trigonal F6 Mg1 Pb1 Zn1 (space group P-31c, No. 163)
functional: r2SCAN meta-GGA
effective mass of holes in the a–b plane: 1.5 m₀
c-axis hole effective mass: 1.1 m₀

monoclinic Ac2 F8 Hg1 (space group C2/m, No. 12)
functional: r2SCAN meta-GGA
hole effective mass along b: 5.5 m₀
c-axis hole effective mass: 24 m₀

tetragonal In2 Po1 Se2 (space group I4_1md, No. 109)
functional: r2SCAN+rVV10
effective mass of holes in the a–b plane: 2.2 m₀
c-axis hole effective mass: 1.7 m₀

monoclinic Mg2 Ni1 O6 Sb1 (space group P2_1/m, No. 11)
functional: r2SCAN+U
hole effective mass at 11° from [10−1]: 1.7 m₀
hole effective mass at 12° from [101]: 3.2 m₀
hole effective mass along b: 3.8 m₀

trigonal B1 Br1 O3 Pb2 (space group P321, No. 150)
functional: r2SCAN meta-GGA
effective mass of holes in the a–b plane: 1.2 m₀
c-axis hole effective mass: 1.8 m₀

orthorhombic Ga1 O4 V1 (space group Cmcm, No. 63)
functional: r2SCAN meta-GGA
m_h* along a: 1.3 m₀
hole effective mass along b: 2.0 m₀
c-axis hole effective mass: 3.5 m₀

La3Al2VO9 (space group C2/m)
functional: r2SCAN+U
hole effective mass at 12° from [10−1]: 7.4 m₀
hole effective mass at 23° from the normal to the ab plane: 23 m₀
hole effective mass along b: 23 m₀

trigonal Ge3 O11 Pb5 (space group P3, No. 143)
functional: r2SCAN meta-GGA
effective mass of holes in the a–b plane: 13 m₀

monoclinic Br6 Nb1 Tl2 (space group P2_1/c, No. 14)
functional: r2SCAN+rVV10
hole band mass in a direction inclined at 4° to [100]: 1.7 m₀
hole effective mass at 4° from the normal to the ab plane: 5.8 m₀
hole effective mass along b: 6.1 m₀

tetragonal Ag1 La1 Nb2 O7 (space group I-4m2, No. 119)
functional: r2SCAN meta-GGA
effective mass of holes in the a–b plane: 5.3 m₀
c-axis hole effective mass: 3.3 m₀

C12H12NaO12Y (space group C2221)
functional: r2SCAN+rVV10
c-axis hole effective mass: 1.0 m₀

tetragonal Cl4 H2 Rb1 Tl1 (space group I422, No. 97)
functional: r2SCAN+rVV10
effective mass of holes in the a–b plane: 1.0 m₀
c-axis hole effective mass: 0.60 m₀

NaLuCl4 (space group Pbcn)
functional: r2SCAN+rVV10
m_h* along a: 7.8 m₀
c-axis hole effective mass: 9.1 m₀
hole effective mass along b: 15 m₀

monoclinic Ba1 Mn1 S3 (space group C2/c, No. 15)
functional: r2SCAN meta-GGA
hole effective mass along b: 0.82 m₀
hole band mass in a direction inclined at 12° to [100]: 1.1 m₀
hole effective mass at 12° from the normal to the ab plane: 2.9 m₀

monoclinic F4 In1 Na1 Zn1 (space group P2_1/m, No. 11)
functional: r2SCAN meta-GGA
hole band mass in a direction inclined at 11° to [100]: 1.9 m₀
hole effective mass along b: 4.9 m₀
hole effective mass at 11° from the normal to the ab plane: 5.6 m₀

Li2C6H4O8S2·2H2O (space group P-1)
functional: r2SCAN+rVV10
hole effective mass at 5° from [10−1]: 4.4 m₀
hole eff. mass (26° from bc-plane normal): 12 m₀

monoclinic Ge1 In1 O3 (space group C2/c, No. 15)
functional: r2SCAN meta-GGA
hole eff. mass (5° from bc-plane normal): 2.0 m₀
hole effective mass at 5 degrees from the crystallographic c direction: 3.4 m₀
hole effective mass along b: 4.2 m₀

tetragonal Cl5 Cr1 Rb2 (space group P4/mmm, No. 123)
functional: r2SCAN+U+rVV10
effective mass of holes in the a–b plane: 1.1 m₀

monoclinic Ca2 Mo1 O6 Sn1 (space group P2_1/c, No. 14)
functional: r2SCAN meta-GGA
hole eff. mass (21° from bc-plane normal): 4.2 m₀
hole effective mass along b: 4.6 m₀
m_h* along [10−1]: 30 m₀

triclinic C15H18O4S (space group P-1, No. 2)
functional: r2SCAN+rVV10
hole effective mass at 18° from [011]: 14 m₀
hole effective mass at 22° from [110]: 15 m₀

trigonal Br6 K1 Nb1 Rb1 (space group P-31c, No. 163)
functional: r2SCAN+rVV10
effective mass of holes in the a–b plane: 7.5 m₀
c-axis hole effective mass: 5.0 m₀

tetragonal O6 Pd1 Sr2 Ti1 (space group I4/m, No. 87)
functional: r2SCAN meta-GGA
effective mass of holes in the a–b plane: 3.7 m₀
c-axis hole effective mass: 1.8 m₀

triclinic Ba1 F6 V1 (space group P-1, No. 2)
functional: r2SCAN+U
hole effective mass at 17° from [111]: 14 m₀
m_h* (18° from b): 43 m₀

Ca4HgCl8 (space group C2/m)
functional: r2SCAN+rVV10
hole effective mass along b: 0.70 m₀

monoclinic C8H6Br2O2 (space group P2_1/c, No. 14)
functional: r2SCAN+rVV10
hole effective mass at 8° from the normal to the ab plane: 2.5 m₀
hole band mass in a direction inclined at 8° to [100]: 9.3 m₀
hole effective mass along b: 26 m₀

NaTl3Cl6 (space group P21/c)
functional: r2SCAN+rVV10
hole effective mass at 3° from the normal to the ab plane: 1.4 m₀
hole effective mass along b: 2.8 m₀
hole band mass in a direction inclined at 3° to [100]: 5.6 m₀

rhombohedral As1 La1 Se1 Zn1 (space group R-3m, No. 166)
functional: r2SCAN+rVV10
effective mass of holes in the a–b plane: 1.5 m₀
c-axis hole effective mass: 0.47 m₀

monoclinic C7H7NO5 (space group P2_1/c, No. 14)
functional: r2SCAN+rVV10
hole eff. mass (7° from bc-plane normal): 7.9 m₀
hole effective mass along b: 22 m₀
hole effective mass at 7 degrees from the crystallographic c direction: 50 m₀

tetragonal Cl1 Cs2 I5 U1 (space group I4mm, No. 107)
functional: r2SCAN+U
effective mass of holes in the a–b plane: 5.3 m₀

monoclinic Ag1 O6 Te1 Zr1 (space group C2/c, No. 15)
functional: r2SCAN meta-GGA
hole effective mass at 15° from [101]: 1.4 m₀
hole effective mass along b: 4.5 m₀
hole effective mass at 18° from [10−1]: 5.4 m₀

Sr3ScSb3 (space group P21/c)
functional: r2SCAN+rVV10
hole effective mass along b: 0.93 m₀
hole effective mass at 11° from [101]: 1.4 m₀
hole effective mass at 8° from [10−1]: 1.9 m₀

orthorhombic Mn1 N2 Na2 (space group Ibam, No. 72)
functional: r2SCAN meta-GGA
c-axis hole effective mass: 1.2 m₀
hole effective mass along b: 24 m₀